With DFT-LDA, we obtain for manganese substituting for vanadium (Mn(V)) in VTa₄NbC₆ (#156) (1-in-4 replacement) (remark: doubtful: it includes the strain energy of another functional's geometry) an energy of substitution of 2.24 eV.
With HSE, we obtain for a (110) thin film of LaY₄Au₅ (~10 Å thick) a work function φ of 3.21 eV.